{"compound": "NpCu2Ge2", "space_group": "#139", "method": "DFT-PBE", "density [g/cm³]": 9.83, "energy above competing phases [meV/atom]": -28, "cohesive energy [eV/atom]": 4.13, "states at Fermi level [per eV per atom]": 1.10}
{"compound": "PtGeSe", "space_group": "#29", "experimental value": "density 10.52 g/cm³ (orthorhombic, X-ray density)", "method": "r²SCAN+rVV10", "density [g/cm³]": 10.45, "energy above competing phases [meV/atom]": -201, "cohesive energy [eV/atom]": 4.92}
{"compound": "RbF·H2O", "space_group": "Cmce", "method": "r²SCAN+rVV10", "density [g/cm³]": 3.16, "energy above competing phases [meV/atom]": 29, "cohesive energy [eV/atom]": 3.65}
{"compound": "VSeI", "space_group": "#164", "method": "r²SCAN+rVV10", "density [g/cm³]": 5.30, "energy above competing phases [meV/atom]": 92, "cohesive energy [eV/atom]": 3.82}
{"compound": "lanarkite-type Pb2MoO5", "experimental value": "density 7.1 g/cm³ (single crystal)", "method": "DFT-r2SCAN", "density [g/cm³]": 6.99, "energy above competing phases [meV/atom]": -4, "cohesive energy [eV/atom]": 4.96}
{"compound": "URhSi", "space_group": "#62", "system": "no spin", "method": "DFT-r2SCAN", "density [g/cm³]": 12.33, "cohesive energy [eV/atom]": 5.92, "states at Fermi level [per eV per atom]": 1.208}
{"compound": "half-Heusler ErNiSb", "method": "DFT-PBE", "density [g/cm³]": 9.17, "energy above competing phases [meV/atom]": -139}
{"compound": "Y2CuO2Se2", "space_group": "#115", "method": "DFT-PBE", "density [g/cm³]": 5.58, "energy above competing phases [meV/atom]": 64, "cohesive energy [eV/atom]": 5.54, "states at Fermi level [per eV per atom]": 0.45}
{"compound": "KFe(SO4)2·H2O", "space_group": "#11", "experimental value": "density 2.84 g/cm³ (krausite, measured specific gravity)", "method": "r²SCAN+rVV10", "density [g/cm³]": 2.91, "energy above competing phases [meV/atom]": -4, "cohesive energy [eV/atom]": 4.43}
{"compound": "SiHF3", "space_group": "#160", "method": "rev-vdW-DF2", "density [g/cm³]": 1.83, "energy above competing phases [meV/atom]": -9}
{"compound": "CrVO4", "space_group": "#13", "method": "r²SCAN+U", "density [g/cm³]": 4.81}
{"compound": "LaCo2GeC", "space_group": "#63", "method": "DFT-r2SCAN", "density [g/cm³]": 7.68, "cohesive energy [eV/atom]": 5.29}
{"compound": "PbCdS2", "space_group": "#166", "method": "DFT-r2SCAN", "density [g/cm³]": 6.82, "energy above competing phases [meV/atom]": 56}
{"compound": "CaRu2Os2B4", "space_group": "#115", "method": "DFT-PBE", "density [g/cm³]": 10.37, "energy above competing phases [meV/atom]": 104, "cohesive energy [eV/atom]": 6.58, "states at Fermi level [per eV per atom]": 0.73}
{"compound": "Eu2O2(SO4)", "space_group": "C2/c", "method": "DFT-r2SCAN", "density [g/cm³]": 6.41, "energy above competing phases [meV/atom]": -75, "cohesive energy [eV/atom]": 5.27, "states at Fermi level [per eV per atom]": 0.11}
{"compound": "LaMgGa", "space_group": "#74", "system": "no spin", "method": "DFT-r2SCAN", "density [g/cm³]": 5.37, "cohesive energy [eV/atom]": 3.28, "states at Fermi level [per eV per atom]": 0.427}
{"compound": "Pb3I5Br", "space_group": "P-1", "method": "DFT-PBE", "density [g/cm³]": 3.62, "energy above competing phases [meV/atom]": 19, "cohesive energy [eV/atom]": 2.56}
{"compound": "Zr2WO7", "space_group": "#2", "method": "DFT-PBE", "density [g/cm³]": 6.17, "energy above competing phases [meV/atom]": 48, "cohesive energy [eV/atom]": 7.14}
{"compound": "ZrBrCl", "space_group": "#12", "method": "r²SCAN+rVV10", "density [g/cm³]": 4.79, "cohesive energy [eV/atom]": 4.66}
{"compound": "LuB3O6", "space_group": "#4", "method": "DFT-r2SCAN", "density [g/cm³]": 6.09, "cohesive energy [eV/atom]": 6.89}
{"compound": "ordered Hg0.5Cd0.5S", "space_group": "#156", "method": "r²SCAN+rVV10", "density [g/cm³]": 6.18, "energy above competing phases [meV/atom]": 25, "cohesive energy [eV/atom]": 2.55}
{"compound": "BaTi2SnO6", "space_group": "#99", "method": "DFT-r2SCAN", "density [g/cm³]": 5.34, "cohesive energy [eV/atom]": 6.10}
{"compound": "K2NaSb", "space_group": "P4/nmm", "method": "r²SCAN+rVV10", "density [g/cm³]": 2.85, "energy above competing phases [meV/atom]": 14, "cohesive energy [eV/atom]": 2.01}
{"compound": "CaFeH4", "space_group": "#63", "method": "DFT-PBEsol", "density [g/cm³]": 3.44, "states at Fermi level [per eV per atom]": 0.34}